Computed values

Q: What does r2SCAN+DMFT at 600 K with no U on the anions, paramagnetic, at long wavelengths give for ZnVO7Se2 (space group P21/c)?
A: The long-wavelength refractive index from DMFT is 2.012.

Task: estimate the r2SCAN+DMFT at 600 K with U = 9 eV and no U on the anions, paramagnetic, at long wavelengths result for Ca2V3O8 (space group C2/m) (u: 9.0, double counting: following, bands: r2scan, kelvin: 600, wavelength: 633).
Answer: long-wavelength refractive index from DMFT 2.382

Task: estimate the r2SCAN+DMFT at 600 K with no U on the anions, paramagnetic, at long wavelengths result for β-Mn2V2O7 (space group C2/m).
Answer: long-wavelength refractive index from DMFT 2.37

Task: estimate the PBEsol+DMFT at 600 K with no U on the anions, paramagnetic, at long wavelengths result for spinel cadmium ferrite.
Answer: long-wavelength refractive index from DMFT 2.05
Measurements on it find a refractive index of 2.39 (at 589 nm).

Task: estimate the PBEsol+DMFT at 600 K with no U on the anions, paramagnetic, at long wavelengths result for MnPdSO6 (space group P-31c).
Answer: long-wavelength refractive index from DMFT 2.80

Task: estimate the PBEsol+DMFT at 600 K with no U on the anions, paramagnetic, at long wavelengths result for CoLa2CaO6 (space group P21/c) (double counting: following, bands: pbesol, kelvin: 600, wavelength: 633).
Answer: long-wavelength refractive index from DMFT 2.863

Task: estimate the PBEsol+DMFT at 600 K with no U on the anions, paramagnetic, at long wavelengths result for CaFe3Ti4O12 (space group Im-3).
Answer: long-wavelength refractive index from DMFT 2.801

Q: What does r2SCAN+DMFT at 600 K with no U on the anions, paramagnetic, at long wavelengths give for VHfO4 (space group C2/m)?
A: The long-wavelength refractive index from DMFT is 2.241.

Task: estimate the r2SCAN+DMFT at 600 K with no U on the anions, paramagnetic, at long wavelengths result for spiroffite (Mn2Te3O8).
Answer: long-wavelength refractive index from DMFT 2.107

Task: estimate the r2SCAN+DMFT at 600 K with no U on the anions, paramagnetic, at long wavelengths result for NiAs2O6 (space group P-31m).
Answer: long-wavelength refractive index from DMFT 2.02

Task: estimate the r2SCAN+DMFT at 600 K with no U on the anions, paramagnetic, at long wavelengths result for trirutile VTa2O6.
Answer: long-wavelength refractive index from DMFT 2.29